We ran DD-PBE0 on HSE06 geometries on a Va_O-Cl_O pair in baddeleyite (zirconia) (charge +2, spin 1/2, on the O site with 3 Zr at a mean 2.09 Å and the O site with 3 Zr at a mean 2.09 Å, about C1 symmetry, nucleus: O with 3 Zr at 2.10 to 2.14 Å, 4.71 Å from the atom with the most spin) and found that its isotropic ¹⁷O hyperfine coupling a is -5.80 MHz, its axial ¹⁷O hyperfine coupling b (A∥ = a + 2b) is -3.26 MHz, its quadrupole coupling eQVzz/h of ¹⁷O is 0.78 MHz and its net spin on the atom (in its Voronoi cell) is 0.042 electrons.
When a H_i-Ca_Al pair in α-alumina (charge -1, spin 1/2, about C1 symmetry, nucleus: O with 3 Al at 1.84 to 1.92 Å, 1 H at 2.00 Å and 1 Ca at 2.29 Å, 2.0 Å from the atom with the most spin) is calculated with DFT-HSE06 (remark: this charge is never the stable one), the isotropic ¹⁷O hyperfine coupling a is -51.5 MHz, the axial ¹⁷O hyperfine coupling b (A∥ = a + 2b) is -13.6 MHz, the quadrupole coupling eQVzz/h of ¹⁷O is 3.28 MHz, the field-gradient asymmetry η is 0.63, the net spin on the atom (in its Voronoi cell) is 0.074 electrons and the net s spin on the atom (in its PAW sphere) is 0.006 electrons.
We ran PBEsol on HSE06 geometries on a Sc_Hf-Sc_Hf pair in monoclinic hafnium oxide in P21/c (charge -1, spin 1/2, about C1 symmetry, nucleus: O with 2 Hf at 2.03 to 2.11 Å and 1 Sc at 2.06 Å, 2.81 Å from the atom with the most spin) (remark: this charge is never the stable one) and found that its isotropic ¹⁷O hyperfine coupling a is -4.97 MHz, its axial ¹⁷O hyperfine coupling b (A∥ = a + 2b) is -11.7 MHz, its quadrupole coupling eQVzz/h of ¹⁷O is -1.26 MHz and its net spin on the atom (in its Voronoi cell) is 0.076 electrons.
When a Va_O-La_Zr pair in HZO in Pc (polar orthorhombic phase, Hf and Zr in alternate (001) planes, charge 0, spin 1/2, on the O site with 1 Hf and 2 Zr at a mean 2.11 Å, about C1 symmetry, nucleus: O with 2 Zr at 2.13 to 2.27 Å and 2 Hf at 2.14 to 2.17 Å, 2.17 Å from the atom with the most spin) is calculated with PBEsol on HSE06 geometries, the isotropic ¹⁷O hyperfine coupling a is -10.4 MHz, the axial ¹⁷O hyperfine coupling b (A∥ = a + 2b) is -1.07 MHz, the quadrupole coupling eQVzz/h of ¹⁷O is -1.45 MHz and the net spin on the atom (in its Voronoi cell) is 0.009 electrons.